Simulation summary

CoO5V2 (C2/c) / a test of r2SCAN+U's magnetic order (no splitting calculated) (remark: not an altermagnet) / mean altermagnetic splitting in HSE06: 0.000 eV
BaLa2MnO6 (Cmcm) / r2SCAN+U / energy above competing phases: 45 meV/atom
CuOsO3 (I4122) / r2SCAN+U, by a search for non-collinear orders / net moment with spins free to turn: 0.00 μB per formula unit
Ga4Si (P3m1) / r2SCAN / density: 4.72 g/cm³ / cohesive energy: 3.04 eV/atom / states at Fermi level: 0.293 per eV per atom
Br3GeRb5Zn (Pmma) / r2SCAN / volume: 42 Å³ per atom
AgInSe2 (silver indium selenide) (R-3m), (10-11) surface plane / r2SCAN+rVV10 / surface energy: 0.5 J/m²
ordered GeSe0.8S0.2 (C2/m) / r2SCAN+rVV10 / magnetic moment: 0.0 μB per atom
TiFeCoSi (Fm-3m) / r2SCAN / volume: 12 Å³ per atom